Calculated properties

GaAlNBi (Pmn21, orthorhombic)
functional: HSE06+D3(BJ)
DOS within ~0.2 eV of EF: 0.252 states/eV per atom

Hf2OsIn (P4/mmm), on the lattice of Hf2FeIn
functional: WC
DOS within ~0.2 eV of EF: 0.736 states/eV per atom

WZn7 (Fm-3m, cubic)
functional: WC
DOS within ~0.2 eV of EF: 0.266 states/eV per atom

orthorhombic SrCuO2, -3.6% uniaxial strain along [001]
functional: WC
DOS within ~0.2 eV of EF: 0.173 states/eV per atom
elastic strain energy: 12.48 meV/atom
uniaxial stress (tension positive): -8.092 GPa

Cd6LaSc (P4/mmm, tetragonal)
functional: PBEsol
DOS within ~0.2 eV of EF: 0.393 states/eV per atom

Ce2FeGe4 (Amm2, orthorhombic), +1% uniaxial strain along [100]
functional: PBEsol
DOS within ~0.2 eV of EF: 1.501 states/eV per atom
spin polarization ratio near the Fermi energy: -21.38 %
maximum local spin moment: 0.933 μ_B
elastic strain energy: 0.995 meV/atom
uniaxial stress (tension positive): 1.605 GPa

YCoGe (P63/mmc, hexagonal), on the lattice of UCoGe
functional: PBEsol+SOC
DOS within ~0.2 eV of EF: 0.629 states/eV per atom
maximum local spin moment: 0.000 μ_B

Y2NiZn3 (Pmm2, orthorhombic)
functional: r2SCAN
DOS within ~0.2 eV of EF: 0.732 states/eV per atom

La4As2SbBi (P2/m, monoclinic), +1.2% uniaxial strain along [100]
functional: HSE06
DOS within ~0.2 eV of EF: 0.059 states/eV per atom

LaPdGa2Si (I4mm)
functional: LDA
DOS within ~0.2 eV of EF: 0.351 states/eV per atom

Ti4MnCo (Cmmm, orthorhombic)
functional: PBEsol
DOS within ~0.2 eV of EF: 1.256 states/eV per atom
VRH shear modulus G: 61.64 GPa
Hill Young's modulus EH: 163.8 GPa
VRH Poisson's ratio: 0.329
polycrystalline longitudinal sound velocity: 6.278 km/s
transverse elastic wave velocity in the polycrystal: 3.171 km/s

Cu3AsTe4 (I-42m, tetragonal)
functional: HSE12s
DOS within ~0.2 eV of EF: 0.126 states/eV per atom

TaSiGe (P3112, trigonal)
functional: rev-vdW-DF2
remark: doubtful: the average over energy may be far from the value at the Fermi level itself, and can even change the other way
DOS within ~0.2 eV of EF: 0.365 states/eV per atom

Ag7Al (Fmmm, orthorhombic)
functional: OFR2
DOS within ~0.2 eV of EF: 0.282 states/eV per atom

SrMg2Ni (Cmcm)
functional: LDA
remark: doubtful: the k-mesh, or the interpolation on it, may be too coarse
DOS within ~0.2 eV of EF: 0.675 states/eV per atom

Sc4CdCu2Zn (R-3m, rhombohedral)
functional: r2SCAN+SOC
DOS within ~0.2 eV of EF: 0.714 states/eV per atom

Nb5Pb (Cmmm), -0.5% biaxial strain in the (010) plane
functional: r2SCAN+SOC
DOS within ~0.2 eV of EF: 0.775 states/eV per atom

Mn2S3 (R-3c, rhombohedral)
functional: r2SCAN
DOS within ~0.2 eV of EF: 0.437 states/eV per atom
maximum local spin moment: 2.785 μ_B

MgTiAg4 (Cmmm, orthorhombic), +1.5% uniaxial strain along [100], other dimensions held
functional: r2SCAN
DOS within ~0.2 eV of EF: 0.458 states/eV per atom
elastic strain energy: 2.419 meV/atom
uniaxial stress (tension positive): 2.833 GPa

Ta2AlC (P63/mmc, hexagonal), at 15 GPa
functional: rMS-RPBEl
DOS within ~0.2 eV of EF: 0.301 states/eV per atom

RbPrSe2 (R-3m, rhombohedral), at 2 GPa
functional: LDA (VWN)
remark: doubtful
DOS within ~0.2 eV of EF: 3.301 states/eV per atom

Cu2PbS2Te (Imm2)
functional: vdW-DF3-opt2
DOS within ~0.2 eV of EF: 0.729 states/eV per atom

S (Pm-3m, cubic), at 1.5 GPa
functional: r2SCAN
DOS within ~0.2 eV of EF: 0.433 states/eV per atom
VRH shear modulus G: 17.35 GPa
Hill Young's modulus EH: 49.12 GPa
elastic stiffness c11: 134.6 GPa
elastic stiffness c12: 78.71 GPa
elastic stiffness c44: 12.48 GPa
experiment: S (Fddd) at ambient pressure: Young's modulus = 19.5 GPa; S (orthorhombic, Fddd): shear modulus = 5.3 GPa (single crystal, 298 K, isotropic aggregate value)

TiFe5 (F-43m)
functional: HSEsol
remark: doubtful
DOS within ~0.2 eV of EF: 0.178 states/eV per atom
spin polarization ratio near the Fermi energy: 26.86 %
maximum local spin moment: 3.241 μ_B